At the SCAN level, a zinc-on-germanium substitution (ZnGe) (next to 2 Ir and 2 Pd) in La2Pd3IrGe4 (space group P4mm, tetragonal) (Zn doping level: 25%) shows a density of states within about 0.4 eV of the Fermi level of 0.582 states/eV per atom.